Computed values

| formula | functional | remark | E$_c$ − E$_F$ at the interface [eV] | E$_F$ − E$_v$ at the interface [eV] |
|---|---|---|---|---|
| YbSi$_2$(11$\bar{2}$0) [P6/mmm] on SrF$_2$(111) [Fm$\bar{3}$m] | r²SCAN+rVV10 with HSE06 band edges | this method failed a lab check: a barrier's change between two metals on one substrate | 3.04 | 6.03 |
| Fm-3m TiN(100) on Fm-3m AgCl(100) | r²SCAN+rVV10 with HSE06 band edges | this method failed a lab check: a barrier's change between two metals on one substrate | 0.705 | 1.65 |